First-principles data

We ran r2SCAN+rVV10//rev-vdW-DF2 on the Hf(CH₃)₂ + H → Hf(CH₃) + CH₄ reaction with all species adsorbed on Hf/N-terminated HfN(100) (remark: the same calculation in rev-vdW-DF2 missed its lab check; only an estimate, as no saddle converged) and found that its E_a relative to separately adsorbed reactants is 1.61 eV. When an In atom (bonded to 5 O at 2.08 to 2.38 Å) in amorphous oxide of In and Ga in the atomic ratio 2:1 (defect-free, melt-quenched sample 5) is calculated with r2SCAN with semicore states (remark: such values missed their lab check, which had only other elements; a learned potential made the glass), the indium-115 quadrupolar coupling C_Q is 254 MHz. We ran PBE0-D3(BJ)//ωB97X-D3(BJ) on the gas-phase dissociative ionization e⁻ + Hf(CF3)(NMe2)3 → Hf(NMe2)3 + CF3⁺ + 2 e⁻ (remark: not checked against measurements) and found that its thermochemical threshold at 0 K is 12.65 eV. We ran PBEsol ΔSCF on r2SCAN+rVV10 geometries on an O atom (in HO4Ru; bonded to Ru, and to 2 Si of the surface) of reacted RuO4 (split into HO3Ru (with H from the slab, on Si) and O (on Si)) on Si(110), with one H on each top Si atom (coverage 0.80 per nm²) (remark: not checked against measurements; other products may be lower) and found that its O 1s XPS chemical shift referenced to the O atom bonded to Ru in the free RuO₄ molecule is -3.48 eV. When O interstitial near the SiO₂–Si(111) interface (interface 2, 0.7 Å deep in Si, 2 bonded Si neighbours when charged 0, 2 when charged -2) is calculated with DFT-HSE06 (remark: one site in one model; one charge is only metastable; its rebonding leaves an atom further out short of a bond; the defect moves or rebonds away from this site; its depth differs with its charge; this method missed its lab check), the (0/-2) charge transition level above the a-SiO₂ VBM is 5.96 eV and the trap level (0/-2) below E_C of a-SiO₂ is 1.51 eV. When the reaction Hf(CH3COO)3* + Cl* + CH3COOH(g) → Hf(CH3COO)4* + HCl(g) at a top Hf atom (originally bonded to 4 O and 3 Cl) on Cl-terminated (1̄11) surface of monoclinic HfO₂ with 9.2 Cl atoms per nm² (1.31 nm² slab cell) is calculated with r2SCAN+rVV10 (remark: not checked against measurements; includes the strain of a crowded layer; may include a rearrangement of the surface), the ΔE_uptake of the ligand is -0.39 eV. We ran harmonic transition-state theory on optB88-vdW//rev-vdW-DF2 on the reaction Rh(C2H4)2(Cp)* + O* → Rh(cyclo[CCHCHCHCH])(C2H4)2* + OH* on Rh(100) (remark: the same calculation in rev-vdW-DF2 missed its lab check on barriers; an adsorbate's ring lies on the surface, and has nearly left its metal) and found that its log10 of the forward rate constant in s⁻¹ at 200 °C, per site at unit coverages is 1.5, its log10 of the forward rate constant in s⁻¹ at 300 °C, per site at unit coverages is 3.3, its log10 of the forward rate constant in s⁻¹ at 400 °C, per site at unit coverages is 4.6 and its log10 of the reverse rate coefficient in s⁻¹ per surface site at 300 °C, for unit coverages of the reacting species is -2.6. We ran DD-r2SCAN on a vacancy–N defect pair (VO–NO) in β-Ga₂O₃ (4-fold Ga-coordinated O site (mean distance 2.01 Å) and 3-fold Ga-coordinated O site (mean distance 1.87 Å), total magnetic moment 1 μB for q = 0 and 0 μB for q = -1, metastable configuration for q = 0) (remark: one charge is never the lowest (negative U); the host also self-traps holes; such values missed their lab check) and found that its FWHM at 0 K of the luminescence from hole capture by a centre of charge -1 is 0.52 eV. When CuZn (space group Pm3̄m) ([111] tensile deformation with full transverse and shear relaxation) is calculated with DFT-r2SCAN (remark: past the first instability in r2SCAN), the transverse strain ε_[11̄0] under an applied tensile strain of 20% is -4.2 %. We ran TASK on r2SCAN+rVV10 geometries on a shorted capacitor of tetragonal (P4mm) PbTiO₃ (001) on SrO-ended SrRuO₃(001) and under Al(001) (17 cation planes, TiO₂-terminated, cubic perovskite SrRuO₃ and fcc Al electrodes strained to the film, abrupt single-domain model, P down after spontaneous switching from P up) (remark: the same calculation in HSE06 missed its lab check; an electrode reconstructed; carriers spilled into the film in r2SCAN+rVV10, so barriers and fields reflect a pinned band edge, not the interface) and found that its n-type SBH (polarization away from the interface) is -0.14 eV, its electron barrier height for polarization directed toward the interface is -0.11 eV, its hole Schottky barrier height with polarization pointing away from the interface is 2.64 eV and its Φ_p (P pointing toward the interface) is 2.61 eV. When the reaction Co* + 2 F* + CH4(g) → Co vacancy + CoF(CH3)(g) + HF(g) at a top Co atom (originally bonded to 5 F) on CoF₂ surface with (110) orientation (1.25 nm² slab cell) is calculated with RPBE//r2SCAN+rVV10 (remark: r2SCAN+rVV10 missed its lab check on which materials etch; its electronic state is in doubt), the overall reaction energy, normalised to the number of atoms removed is 3.32 eV. We ran PBEsol on HSE06 geometries on an O vacancy (charge 0; 3.1 Å into the amorphous Al2O3 from the interface; nearest its centre are Al at 1.6 Å, Al at 1.6 Å and Al at 1.8 Å) in a stack of amorphous HfO2 on amorphous Al2O3 (remark: atoms' shifts narrowly missed their lab check; one small model of the interface) and found that its change in initial-state O 1s binding energy caused by the defect at one atom 2.6 Å from its centre is 0.15 eV, its change in initial-state O 1s binding energy caused by the defect at one atom 2.7 Å from its centre is 0.02 eV, its defect-induced O 1s BE shift without final-state effects (one atom 2.8 Å from the defect center, lower signed value of the 2 site types there) is -0.20 eV, its defect-induced O 1s XPS binding energy shift in the initial-state approximation for the one atom of the higher-valued of 2 types located 2.8 Å from the center of the defect is 0.05 eV, its change in initial-state Al 2p binding energy caused by the defect at one atom 2.9 Å from its centre is -0.02 eV and its change in initial-state O 1s binding energy caused by the defect at one atom 3.1 Å from its centre is 0.01 eV. When a H–Ga defect pair (Hᵢ–Ga_Si) in 4H-SiC (4H polytype, charge -1, spin 1/2, on the quasi-cubic site of Si, about Cs symmetry, nucleus: C with 4 Si at 1.88 to 1.91 Å, 2.3 Å from the atom with the most spin) is calculated with DFT-HSE06 (remark: this charge is never the stable one), the A(¹³C) principal value (smallest in magnitude) is 14.5 MHz, the middle principal component of the carbon-13 HFC tensor (ordered by magnitude) is 14.8 MHz, the principal ¹³C hyperfine coupling constant of largest magnitude is 27.3 MHz and the core-polarization contribution to the ¹³C isotropic hyperfine coupling constant is -3.52 MHz. When the aqueous cleavage of the Si-N bond of Si(NHSiH3)F2-NHSiH3 (a cluster model of silicon nitride) by HO2⁻ (keeping its O-O bond) (3 further explicit waters, etchant at 1 mol/L, associative path) is calculated with ωB97M-V/SMD//B3LYP-D4 (remark: this method missed its lab check; ωB97M-V's Si-N barriers are far below those from measured etch rates), the ΔE‡_elec(gas) contribution to ΔG‡ (25 °C) is 104.3 kJ mol⁻¹, the continuum solvation contribution to ΔG‡ at 25 °C is -36.6 kJ mol⁻¹, the zero-point energy contribution to the Gibbs free energy of activation at 25 °C is -11.9 kJ mol⁻¹, the ΔH‡_thermal (25 °C, excl. ZPE) is 4.7 kJ mol⁻¹ and the activation entropy term −TΔS‡ at 25 °C is -14.1 kJ mol⁻¹. We ran r2SCAN+rVV10 on r2SCAN geometries on an extra Sb atom in amorphous SiBCN with 8% H (charge +2, Fermi level at mid-gap, mean over cells' lowest sites) (remark: not checked against measurements; the glass is a bond-switching model; the guest binds to a flaw of the glass in some cells; charge or spin leaves the guest in some cells; the glass settled further in some cells) and found that its dissolution energy relative to bulk Sb is 2.53 eV and its solution energy relative to an isolated Sb atom is -0.26 eV. When a H–vacancy defect pair (Hᵢ–V_O) in hexagonal La₂O₃ (space group P3̄m1) (charge -3, spin 1, on the O site with 4 La at a mean 2.39 Å, about C3v symmetry, nucleus: La with 7 O at 2.37 to 2.79 Å, 3.87 Å from the atom with the most spin, mean of 3 alike) is calculated with DD-PBE0 on HSE06 geometries (remark: not fully relaxed), the integrated spin magnetization in the atom's Voronoi volume is 0.041 electrons. We ran r2SCAN+rVV10 on the reaction Si-O + NH3 → Si-NH2 + H-O of one molecule with one Si-O bond in densified SiO₂ glass (at a representative 1.62 Å Si–O bond, attacked Si coordinated by 4 O, leaving O by 2 Si, Si–O–Si angle 137°, before adsorption of the molecule) (remark: the glass is a bond-switching model) and found that its Bader atomic charge Q of the attacked silicon centre is 3.27 e and its atoms-in-molecules (AIM) net charge of the leaving oxygen is -1.63 e. We ran PBEsol on r2SCAN+rVV10 geometries on (In, F) co-substituted perovskite SrHfO₃ (1 In on Hf sites and 1 F on O sites per 8 formula units) (minimum-energy configuration among those sampled, fully optimized, P1 symmetry, a ≤ b ≤ c in pseudocubic notation) (remark: this method missed its lab check) and found that its high-frequency dielectric constant along a is 4.35, its electronic dielectric constant ε_∞ along b is 4.35 and its high-frequency dielectric constant along c is 4.26. We ran DFT-r2SCAN on a Ga atom (bonded to 4 O; 3.28 Å from the defect) at an O vacancy (charge +2; the missing O was bonded to 2 Ga and 1 Zn; nearest metals Ga at 1.9 Å, Zn at 2.6 Å, Ga at 2.6 Å, Ga at 3.3 Å and Zn at 3.4 Å) in In-Ga-Zn oxide (amorphous, 1:3:2 metal atomic ratio) (remark: not checked against measurements; a learned potential made the glass; without the cell's charged background, about 0.2 eV higher per unit of positive charge; with the core hole its sign may differ) and found that its initial-state contribution to the Ga 1s binding energy shift from the average over Ga atoms in the defect-free film is 0.09 eV and its ΔE_B(Ga 1s, initial state) with respect to the same site in the defect-free cell is 0.09 eV. We ran DFT-r2SCAN on an O atom (bonded to 1 In and 2 Ga; 3.04 Å from the defect) at interstitial H (charge -1; as H on metal; nearest metals Ga at 1.7 Å, In at 2.1 Å, Zn at 3.5 Å, Ga at 3.6 Å and Ga at 3.8 Å) in In-Ga-Zn oxide (amorphous, 1:2:1 metal atomic ratio) (remark: such values missed their lab check; a learned potential made the glass; usually not the lowest form at this charge; includes a lasting rearrangement of the glass) and found that its C_Q (e²qQ/h) of ¹⁷O is -3.64 MHz and its EFG asymmetry parameter η is 0.58. We ran rev-vdW-DF2 on an ordered monolayer of the phosphonic acid C6H2F5O3P (R-PO(OH)2 → RPO3H* + ½ H2, R = pentafluorophenyl) on clean Pt(111) (molecular coverage 3.75 nm⁻², 2 per periodic cell) (remark: this kind of calculation missed its lab check; includes a rearrangement of the surface) and found that its z_max(molecules) − z_max(uncoated surface), excluding H atoms is 8.8 Å. When the gas-phase ligand-exchange TS for PtCl₂(CO)₂ + SiF₄ → PtClF(CO)₂ + SiClF₃ (on the singlet surface) is calculated with ωB97X-D3(BJ), the breaking Pt–Cl bond length is 2.63 Å, the Pt–Cl Mayer BO (bond being broken) is 0.33, the breaking Si–F bond length is 1.77 Å, the Si–F Mayer BO (bond being broken) is 0.73, the bond-forming Pt···F distance is 2.20 Å and the Mayer bond order of the forming Pt-F bond is 0.22. When Y on Al's site next to Zn on Al's site in α-Al2O3 (space group R-3c) (charge +1, spin 1, about C1 symmetry, nucleus: Al with 6 O at 1.83 to 2.01 Å, 1.89 Å from the atom with the most spin) is calculated with DFT-HSE06 (remark: the isotropic part lacks core polarization), the a_iso(²⁷Al) is -12.7 MHz and the ²⁷Al anisotropic hyperfine constant b (A∥ = a + 2b) is 0.59 MHz. When one Se atom on free-standing monolayer h-BN with a four-atom hole (one N and its three neighbours) whose 6 rim atoms are replaced by O (where it lands) is calculated with r2SCAN+rVV10, the distance from the midplane of the sheet is 2.38 Å, the Bader net charge Q_Se is 0.01 e, the magnetic moment of Se inside the projector-augmented-wave sphere is 1.12 Bohr magnetons, the minimum guest-to-sheet selenium–oxygen distance r_min is 3.31 Å, the minimum guest-to-sheet selenium–boron distance r_min is 3.51 Å and the maximum displacement d_max of any atom in the sheet is 0.13 Å. When Zn_Hf defect near the interface between amorphous HfO₂ and the amorphous In₃GaZn₂O₈ beneath it (0.1 Å from interface 1 in a-In₃GaZn₂O₈, coordinated by 6 O) is calculated with DFT-HSE06 (remark: one site in one model; a metastable level; this method missed its lab check; includes rebonding), the unrelaxed trap level (-1 → -2, initial-state geometry) above the valence band top of amorphous In₃GaZn₂O₈ is 2.73 eV, the energy gained by relaxing the defect in charge state -2 from the geometry of charge state -1 is 1.68 eV and the mass-weighted structural difference between the equilibrium geometries in charge states -1 and -2 is 5.8 amu^½ Å. When Co on Ti's site in rutile TiO2 (space group P42/mnm) (charge 0, spin 1/2, about C1 symmetry, nucleus: O with 3 Ti at 1.94 to 1.96 Å, 4.05 Å from the atom with the most spin) is calculated with DFT-HSE06 (remark: a lower, rearranged state exists), the ¹⁷O principal hyperfine coupling constant (smallest in magnitude) is 0.16 MHz, the ¹⁷O principal hyperfine coupling constant (middle by magnitude) is 0.16 MHz, the oxygen-17 hyperfine interaction tensor eigenvalue farthest from zero is -1.64 MHz and the A_iso^core(¹⁷O) is 0.38 MHz. We ran LAK on r2SCAN geometries on an In atom (bonded to 5 O; 3.48 Å from the defect) at an O vacancy holding two H (charge 0; as two H on metals; the missing O was bonded to 2 In and 1 Zn; nearest metals Zn at 1.9 Å, In at 2.2 Å, In at 2.4 Å, Zn at 3.2 Å and In at 3.4 Å) in amorphous oxide of In and Zn in the atomic ratio 5:1 (remark: such values missed their lab check, which had only other elements; a learned potential made the glass; the structure isn't a minimum in HSE06) and found that its indium-115 quadrupolar coupling C_Q is 304 MHz. When the gas-phase formation of RhClF₅ and SiCl₃F from RhF₆ and SiCl₄ via ligand exchange is calculated with PW6B95-D3(BJ)//ωB97X-D3(BJ) (remark: not checked against measurements), the ΔH≠ at T = 298 K, quartet spin surface, step 1 of 2, relative to separated reactants is -52.6 kJ mol⁻¹. When the reaction Ru(cod)(CO)3* → Ru(CO)3* + cod* on Ru(0001) precovered with 7.5 CO per nm² (1.59 nm² cell, cod: 1,5-cyclooctadiene) is calculated with RPBE//rev-vdW-DF2 (remark: only an estimate, as no saddle converged), the transition-state energy referenced to the vapour-phase reactant is 3.80 eV and the E_TS(covered) − E_TS(clean), both relative to the gas phase is 2.92 eV. When a ferroelectric o-phase (Pca21) Hf₀.₅Zr₀.₅O₂ (001) layer between two grounded W (110) contacts (film 8 cation planes thick, ordered alloying, bcc W at the film's in-plane lattice constant, sharp monodomain, cubic fluorite reference for P, P oriented bottom to top, one H interstitial between cation planes 2 and 3 (bottom-up count), one per 79 Å², neutral supercell, planes counted from the interface at the tail of the polarization) is calculated with r2SCAN+rVV10 (remark: not checked against measurements), the shift of the local bands in cation layer 1 caused by the defect, measured from the Fermi energy is -0.11 eV, the shift of the local bands in cation layer 2 caused by the defect, measured from the Fermi energy is -0.32 eV, the shift of the local bands in cation layer 3 caused by the defect, measured from the Fermi energy is -0.34 eV, the shift of the local bands in cation layer 4 caused by the defect, measured from the Fermi energy is -0.28 eV, the shift of the local bands in cation layer 5 caused by the defect, measured from the Fermi energy is -0.20 eV and the shift of the local bands in cation layer 6 caused by the defect, measured from the Fermi energy is -0.14 eV. When an O atom (bonded to 3 In and 1 Ga; to 2 In and 1 Ga without the defect; 3.52 Å from the defect) at an O vacancy (charge +2; the missing O was bonded to 1 In and 2 Ga; nearest metals Ga at 2.0 Å, In at 2.0 Å, Ga at 3.0 Å, Ga at 3.1 Å and Ga at 3.5 Å) in In-Ga-Zn oxide (amorphous, 2:3:1 metal atomic ratio) is calculated with DFT-r2SCAN (remark: not checked against measurements; a learned potential made the glass; without the cell's charged background, about 0.2 eV higher per unit of positive charge; with the core hole its sign may differ), the initial-state contribution to the O 1s binding energy shift from the average over O atoms in the defect-free film is 0.52 eV and the ΔE_B(O 1s, initial state) with respect to the same site in the defect-free cell is 0.45 eV. When randomly distributed substitutional Ga on Cu sites in Cu (space group Fm3̄m) (2.9 defects per 100 lattice sites) is calculated with DFT-PBEsol, the theoretical density is 9.29 g cm⁻³ and the volumetric strain with respect to the ideal crystal with an equal number of sites (error bar of at least 0.5 percentage points) is 1.1 %.